First-principles data

4H-silicon carbide (P63mc), Ga incorporated on the Si sublattice (site 2 of 2), 1 in every 16 substituted / PBE+D3 / substitution energy 2.5 eV
trigonal SnSSe (P3m1), As incorporated on the Se sublattice (site 2 of 3), 1 in every 12 substituted / PET-OMat-S+D3(BJ) (machine-learned potential) / substitution energy 1.5 eV
monoclinic SiGe (Cm), Sb incorporated on the Ge sublattice (next to 1 Ge and 3 Si), in-plane biaxial strain of -1%, (10-10) orientation (pseudocubic {211}), 1-in-27 substitution / PBE (remark: doubtful: it includes the strain energy of another functional's geometry) / substitution energy 1.0 eV
hexagonal MoSeTe (P-6m2), Nb incorporated on the Mo sublattice (next to 6 Se), 1 in every 8 substituted / r2SCAN+rVV10 (remark: doubtful: it includes the strain energy of another functional's geometry) / substitution energy -1.1 eV
hexagonal Nb4C2PS (P-6m2), N incorporated on the C sublattice, +2.4% biaxial strain in the (0001) plane, 1/8 doping / RPBE (remark: doubtful: it includes the strain energy of another functional's geometry) / substitution energy -0.3 eV
tetragonal TiZrHf2O8 (P-42m), Ta incorporated on the Zr sublattice, 1 in every 4 substituted / r2SCAN+D3(BJ)-ATM / substitution energy 3.1 eV
rhombohedral RuBiO3 (R3c), Sn incorporated on the Bi sublattice, 1 in every 6 substituted / PBEsol / substitution energy -0.4 eV
rhombohedral SiSn (R3m), As incorporated on the Sn sublattice (next to 4 Sn), 1 in every 16 substituted / MACE-MPA-0 (machine-learned potential) / substitution energy -0.3 eV
trigonal Pt3S2Se4 (P-3m1), Ga incorporated on the Pt sublattice (next to 6 Se), 1 in every 12 substituted / MACE-MPA-0 (machine-learned potential) (remark: doubtful: it includes the strain energy of another functional's geometry) / substitution energy 0.0 eV
LiNbO2 (P63/mmc), N substituting for O, 1 in 16 / r2SCAN / substitution energy 3.2 eV
trigonal Cd2HgS2Se (P3m1), Ga incorporated on the Cd sublattice (next to 1 S and 3 Se), 1 in every 8 substituted / PBE / substitution energy 0.3 eV
Ga7As4Sb3 (R3), N substituting for As (site 2 of 2), 1 in 8 / MACE-MPA-0 (machine-learned potential) / substitution energy 1.0 eV
trigonal MoWTaN3 (P3m1), Hf incorporated on the W sublattice, 1 in every 4 substituted / r2SCAN+rVV10 (remark: doubtful: it includes the strain energy of another functional's geometry) / substitution energy -4.2 eV
cubic AlNi2Nb (Fm-3m), Mo incorporated on the Nb sublattice, 1 in every 8 substituted / PET-OMat-S (machine-learned potential) / substitution energy 1.0 eV
SnGe (F-43m), B substituting for Sn, 1 in 16 / PBE (remark: doubtful: it includes the strain energy of another functional's geometry) / substitution energy 1.3 eV
rhombohedral TaTiCN (R3m), F incorporated on the C sublattice, 1 in every 7 substituted / PBEsol / substitution energy -1.2 eV
GeSi2N4 (P21/m), O substituting for N (site 2 of 4), 1 in 16 / LDA / substitution energy 0.6 eV
SiO2 (C2/c), Ge substituting for Si, 1 in 12 / PET-OMAD-S+D3(BJ) (machine-learned potential) / substitution energy 3.7 eV
trigonal Al5Ga3As8 (P3m1), Ge incorporated on the Ga sublattice (site 2 of 3), 1 in every 9 substituted / MACE-MPA-0 (machine-learned potential) / substitution energy 0.8 eV
CuTi2S4 (I41/amd), Al substituting for Cu, 1 in 4 / PET-OMAD-S (machine-learned potential) / substitution energy -0.7 eV
trigonal GeBi2Sb2Te7 (P3m1), I incorporated on the Te sublattice (site 5 of 7), 1 in every 21 substituted / PET-OMat-S (machine-learned potential) (remark: doubtful: it includes the strain energy of another functional's geometry) / substitution energy -0.2 eV
orthorhombic TaTiSi2 (Immm), Al incorporated on the Si sublattice, at a (010) biaxial strain of +1% (ordered structure's axes), site fraction 1/16 / PBEsol (remark: doubtful: it includes the strain energy of another functional's geometry) / substitution energy 0.4 eV
orthorhombic SnPbSSe (Pmm2), Bi incorporated on the Se sublattice, 1 in every 8 substituted / PET-OMat-S (machine-learned potential) / substitution energy 1.8 eV
trigonal Ga2In2Se3Te (P3m1), As incorporated on the Se sublattice (site 3 of 3), 1 in every 12 substituted / PBE+D3 (remark: doubtful: it includes the strain energy of another functional's geometry) / substitution energy 1.4 eV